r²SCAN run on Ba2Ag4BiAs3 (P-4m2) (remark: doubtful) finished: density of states within about 0.4 eV of the Fermi level = 0.271 states/eV per atom
HSE run on PdAuSn (I4mm), Cd_Au center, 1 in 9 finished: density of states within about 0.4 eV of the Fermi level = 0.298 states/eV per atom